DFT results

At the rev-vdW-DF2 level, the transition state for diffusion of F into the W(110) surface (the most weakly bound atom of an adsorbed layer of 10.5 F atoms/nm² (6 per cell), with the others left on the surface, between its most stable site up to 2.15 Å deep and that 2.15 to 4.3 Å deep) (remark: the saddle leads to a state with another adatom moved) shows a height of F above the clean surface's top atoms of -2.06 Å, a distance from F to the nearest W of 1.97 Å, a distance from F to the nearest other F of the layer of 4.08 Å and a Bader charge of F of -0.82 e.

At the rev-vdW-DF2 level, the transition state for diffusion of F into the Si-terminated hexagonal MoSi2(10-11) surface (most weakly held atom of an adsorbed F layer, 5.6 atoms per nm² (4 per cell), remainder left on the surface, between the shallow (≤ 2.15 Å) and deeper (2.15–4.3 Å) minima, both lowest-energy sites) (remark: the saddle leads to a state with a displaced host atom) shows a height of F above the clean surface's top atoms of -3.31 Å, a distance from F to the nearest Si of 1.77 Å, a distance from F to the nearest Mo of 2.08 Å, a distance from F to the nearest other F of the layer of 4.95 Å and a Bader charge of F of -0.95 e.